Calculated properties

| compound | system | theory | remark | initial-state O 1s binding-energy shift (relative to its element's mean in the defect-free film) [eV] | initial-state O 1s binding-energy shift (relative to the same atom without the defect) [eV] |
|---|---|---|---|---|---|
| a-Ga-Zn-O (cation ratio Ga:Zn = 1:5) | O atom (bonded to 1 Ga and 2 Zn; 3.06 Å from the defect) at an O vacancy holding two H (charge 0; as two H on metals; the missing O was bonded to 4 Zn; nearest metals Zn at 1.6 Å, Zn at 2.1 Å, Zn at 2.1 Å, Zn at 2.7 Å and Zn at 3.5 Å) | r2SCAN | not checked against measurements; a learned potential made the glass; includes a lasting rearrangement of the glass; with the core hole its sign may differ | -0.24 | 0.03 |
| a-Ga-Zn-O (cation ratio Ga:Zn = 1:2) | O atom (bonded to 1 Ga and 3 Zn; 3.32 Å from the defect) at interstitial H (charge -1; as a hydroxyl; nearest metals Ga at 2.3 Å, Zn at 2.4 Å, Zn at 2.6 Å, Zn at 2.7 Å and Zn at 3.0 Å) | r2SCAN | not checked against measurements; a learned potential made the glass; metals trap two of the electrons, and in HSE06 such forms are almost never as stable as charge +1; includes a lasting rearrangement of the glass; without the cell's charged background, about 0.2 eV higher per unit of positive charge; with the core hole its sign may differ | -0.05 | 0.18 |
| amorphous In-Zn oxide (In:Zn = 5:1) | O atom (bonded to 3 In and 1 Zn; 3.66 Å from the defect) at an O vacancy with one H 2.8 Å away (charge -1; as H on metal; the missing O was bonded to 2 In and 1 Zn; the metals nearest to the vacant site are In at 1.8 Å, Zn at 1.9 Å, In at 2.5 Å, Zn at 2.7 Å and In at 3.6 Å) | r2SCAN | not checked against measurements; a learned potential made the glass; it may ionize in a larger cell; metals trap two of the electrons, and in HSE06 such forms are almost never as stable as charge +1; without the cell's charged background, about 0.2 eV higher per unit of positive charge; with the core hole its sign may differ | -0.10 | -0.41 |
| amorphous phase of In-Ga-Zn-O with 2:1:3 cation stoichiometry | O atom (bonded to 2 In and 1 Zn; 2.73 Å from the defect) at interstitial H (charge -1; as H on metal; nearest metals In at 1.9 Å, In at 2.5 Å, In at 2.5 Å, Zn at 2.5 Å and Ga at 2.7 Å) | r2SCAN | not checked against measurements; a learned potential made the glass; usually not the lowest form at this charge; without the cell's charged background, about 0.2 eV higher per unit of positive charge; with the core hole its sign may differ | -0.78 | -0.39 |
| amorphous phase of In-Ga-Zn-O with 1:1:2 cation stoichiometry | O atom (bonded to 1 In, 1 Ga and 1 Zn; 3.04 Å from the defect) at interstitial H (charge -1; as a hydroxyl; nearest metals Ga at 2.3 Å, Ga at 2.4 Å, In at 2.8 Å, In at 2.8 Å and Zn at 2.9 Å) | r2SCAN | not checked against measurements; a learned potential made the glass; it may ionize in a larger cell; metals trap two of the electrons, and in HSE06 such forms are almost never as stable as charge +1; includes a lasting rearrangement of the glass; without the cell's charged background, about 0.2 eV higher per unit of positive charge; with the core hole its sign may differ | -0.22 | -0.15 |
| amorphous phase of In-Ga-Zn-O with 2:1:2 cation stoichiometry | O atom (bonded to 1 In, 1 Ga and 1 Zn; 2.98 Å from the defect) at an O vacancy holding two H (charge +2; as one H on metal and a hydroxyl; the missing O was bonded to 3 In and 1 Zn; nearest metals Zn at 1.9 Å, In at 2.1 Å, In at 2.2 Å, Ga at 3.7 Å and In at 3.8 Å) | r2SCAN | not checked against measurements; a learned potential made the glass; without the cell's charged background, about 0.2 eV higher per unit of positive charge; with the core hole its sign may differ | -0.27 | -0.01 |
| a-In-Zn-O (cation ratio In:Zn = 1:1) | O atom (bonded to 2 In and 2 Zn; 3.53 Å from the defect) at an O vacancy (charge +2; the missing O was bonded to 3 In and 1 Zn; nearest metals Zn at 1.8 Å, In at 2.5 Å, In at 2.7 Å, In at 2.7 Å and Zn at 3.0 Å) | r2SCAN | not checked against measurements; a learned potential made the glass; includes a lasting rearrangement of the glass; without the cell's charged background, about 0.2 eV higher per unit of positive charge; with the core hole its sign may differ | 0.17 | -0.17 |
| amorphous In-Ga oxide (In:Ga = 2:1) | O atom (bonded to 4 In; 2.57 Å from the defect) at interstitial H (charge +1; as a hydroxyl; nearest metals In at 2.5 Å, In at 2.7 Å, In at 2.7 Å, In at 2.8 Å and In at 2.9 Å) | r2SCAN | not checked against measurements; a learned potential made the glass; without the cell's charged background, about 0.2 eV higher per unit of positive charge; with the core hole its sign may differ | 0.16 | 0.03 |
| amorphous phase of In-Ga-Zn-O with 10:1:1 cation stoichiometry | O atom (bonded to 3 In and 1 Zn; 2.77 Å from the defect) at interstitial H (charge -1; as H on metal; nearest metals Zn at 1.8 Å, In at 1.9 Å, In at 2.9 Å, In at 3.3 Å and In at 3.4 Å) | r2SCAN | not checked against measurements; a learned potential made the glass; the structure isn't a minimum in HSE06; usually not the lowest form at this charge; without the cell's charged background, about 0.2 eV higher per unit of positive charge; with the core hole its sign may differ | 0.18 | -0.26 |
| a-Ga2O3 | O atom (bonded to 3 Ga; 2.65 Å from the defect) at an O vacancy holding one H (charge +1; as H on metal; the missing O was bonded to 3 Ga; nearest metals Ga at 1.9 Å, Ga at 2.2 Å, Ga at 2.6 Å, Ga at 2.7 Å and Ga at 2.9 Å) | r2SCAN | not checked against measurements; a learned potential made the glass; without the cell's charged background, about 0.2 eV higher per unit of positive charge; with the core hole its sign may differ | 0.62 | 0.18 |
| amorphous Ga-Zn oxide (Ga:Zn = 1:1) | O atom (bonded to 2 Ga and 2 Zn; 3.82 Å from the defect) at interstitial H (charge +1; as a hydroxyl; nearest metals Ga at 2.4 Å, Zn at 2.6 Å, Ga at 2.7 Å, Zn at 2.9 Å and Ga at 3.1 Å) | r2SCAN | not checked against measurements; a learned potential made the glass; without the cell's charged background, about 0.2 eV higher per unit of positive charge; with the core hole its sign may differ | 0.45 | 0.10 |
| amorphous phase of In-Ga-Zn-O with 4:1:1 cation stoichiometry | O atom (bonded to 2 In and 1 Zn; 3.46 Å from the defect) at interstitial H (charge +1; as a hydroxyl; nearest metals Ga at 2.7 Å, In at 2.7 Å, In at 2.8 Å, In at 2.9 Å and In at 3.0 Å) | r2SCAN | not checked against measurements; a learned potential made the glass; includes a lasting rearrangement of the glass; without the cell's charged background, about 0.2 eV higher per unit of positive charge; with the core hole its sign may differ | 0.25 | 0.26 |
| amorphous phase of In-Ga-Zn-O with 1:3:6 cation stoichiometry | O atom (bonded to 4 Zn; 3.26 Å from the defect) at an O vacancy holding one H (charge +1; as H on metal; the missing O was bonded to 1 Ga and 3 Zn; nearest metals Zn at 1.8 Å, Zn at 1.8 Å, Zn at 2.7 Å, Zn at 2.9 Å and Ga at 2.9 Å) | r2SCAN | not checked against measurements; a learned potential made the glass; includes a lasting rearrangement of the glass; without the cell's charged background, about 0.2 eV higher per unit of positive charge; with the core hole its sign may differ | 0.07 | 0.06 |
| amorphous phase of In-Ga-Zn-O with 3:1:1 cation stoichiometry | O atom (bonded to 3 In and 1 Ga; 2.72 Å from the defect) at an O vacancy (charge +2; the missing O was bonded to 3 In; nearest metals In at 2.2 Å, In at 2.5 Å, In at 3.1 Å, Ga at 3.5 Å and In at 3.5 Å) | r2SCAN | not checked against measurements; a learned potential made the glass; without the cell's charged background, about 0.2 eV higher per unit of positive charge; with the core hole its sign may differ | 0.79 | 0.58 |
| amorphous Ga-Zn oxide (Ga:Zn = 5:1) | O atom (bonded to 3 Ga; 3.57 Å from the defect) at interstitial H (charge -1; as a hydroxyl; nearest metals Ga at 2.3 Å, Zn at 2.4 Å, Ga at 2.6 Å, Ga at 3.1 Å and Zn at 3.2 Å) | r2SCAN | not checked against measurements; a learned potential made the glass; metals trap two of the electrons; without the cell's charged background, about 0.2 eV higher per unit of positive charge; with the core hole its sign may differ | 0.78 | -0.03 |
| amorphous phase of In-Ga-Zn-O with 3:2:1 cation stoichiometry | O atom (of a hydroxyl; neighbours Ga at 1.86 Å (which has 4 O), In at 2.21 Å (6 O); H at 1.027 Å; 1.03 Å from the defect) at interstitial H (charge -1; as a hydroxyl; nearest metals Ga at 2.3 Å, Zn at 2.6 Å, In at 2.7 Å, Ga at 2.7 Å and Ga at 3.0 Å) | r2SCAN | not checked against measurements; a learned potential made the glass; it may ionize in a larger cell; metals trap two of the electrons, and in HSE06 such forms are almost never as stable as charge +1; without the cell's charged background, about 0.2 eV higher per unit of positive charge; with the core hole its sign may differ | 0.45 | 0.47 |